At the PET-OMat-S (machine-learned potential) level, CoAg4Ni3 [Pm] shows a bulk modulus B of 119 GPa. According to PBEsol+SOC, U2CoS5 [C2/c] ((001) in-plane biaxial strain of +1.5%) has a calculated energy band gap of 0.00 eV. According to GFN1-xTB (tight binding), In2BAl2P5 [I-4m2] has a volume of 21.4 Å³/atom. At the r2SCAN+D3(BJ) level, V2Nb2S5Se3 [Pm] (without spin polarization) (remark: doubtful: it includes the strain energy of another functional's geometry) shows an energy relative to the solution obtained from ferromagnetic initial spins of 196.9 meV per V atom.